When Ge3Si (space group R-3m, No. 166) is calculated with PET-OMat-S (machine-learned potential), the E_f is 0.0 eV per atom. We ran MACE-MPA-0 (machine-learned potential) on the lanthanum lutetium tantalum oxide LaLuTa2O8 (space group C2, No. 5) and found that its bulk modulus K is 143 GPa. When the tantalum nickel aluminum germanide Ta2Ni4Al3Ge3 (space group I4/mmm, No. 139) is calculated with r2SCAN, the lowest q = 0 optical phonon frequency ν_opt (minus sign if imaginary) is 69.93 cm^-1. When La2Si2O7 (space group C2/m) is calculated with MACE-MPA-0+D3(BJ) (machine-learned potential) (remark: without LO-TO splitting), the highest Γ-point phonon frequency is 1001 cm^-1. When the scandium gallium nitride Sc2GaN3 (space group C2/c, No. 15) is calculated with HSE06, the mass per unit volume is 5.210 g cm⁻³, the average distance from each atom to its closest neighbor is 2.172 Å, the a is 5.364 Å, the b-axis lattice constant is 9.388 Å, the lattice parameter c is 5.394 Å and the interaxial angle β in the conventional cell is 108.8 degrees. We ran PBEsol on Fe6Co2NiPd3 (space group C2/m) and found that its mass per unit volume is 9.524 g cm⁻³, its average distance from each atom to its closest neighbor is 2.560 Å, its a is 7.313 Å, its b-axis lattice constant is 7.195 Å, its lattice parameter c is 5.788 Å and its interaxial angle β in the conventional cell is 108.0 degrees. We ran r2SCAN on corundum-type In2O3 (space group R-3c) (+0.75% biaxial strain in the (11-20) plane) and found that its a is 5.529 Å, its lattice parameter c is 14.67 Å, its mass per unit volume is 7.173 g cm⁻³, its average distance from each atom to its closest neighbor is 2.131 Å, its minimum distance from In to its nearest neighbors is 2.129 Å and its longest In bond length in the first coordination shell is 2.272 Å. Measurements on unstrained In2O3 (rhombohedral, R-3c) find a density of 7.31 g/cm³. Measurements on unstrained In2O3 (α, corundum, R-3c) find a = 5.487, c = 14.51 Å. We ran r2SCAN on Ba3CaN2O (space group P4/mmm, No. 123) and found that its lowest q = 0 optical phonon frequency ν_opt (minus sign if imaginary) is -154.6 cm^-1.